FeRhO4 (space group P21/c) / r²SCAN+U / magnetisation: 0.57 T / spin polarisation at Fermi level: 72 %
Na2Cr2SbS6 (space group C2/m) / r2SCAN meta-GGA / magnetisation: 0.26 T
Rb2Tl3PuO6 (space group C2/m) / r2SCAN meta-GGA / magnetisation: 0.048 T
CuMg5Cl12 (space group C2/m) / r²SCAN+rVV10 / magnetisation: 0.030 T